α-cristobalite SiO₂(101) surface with 4.9 single silanol groups per nm², band of the C-H stretch of CH bonded to two C and Ru (5 modes per cell) at the reacting site before the step O-Ru(C5H5)* + H2O → O-Ru(OH)* + CpH (earlier: RuCp2 binds at O-H and loses Cp as CpH), slab model with a cell area of 1.6 nm²; DFT (PBEsol) (remark: not checked against measurements); IR intensity per cell from the dynamic dipole normal to the surface 4.4 km/mol